| Compound | Space group | Theory | Remark | Energy of formation [eV/atom] |
|---|---|---|---|---|
| NbIr2Rh | P4/mmm | LDA | doubtful: it includes the strain energy of another functional's geometry | -0.61 |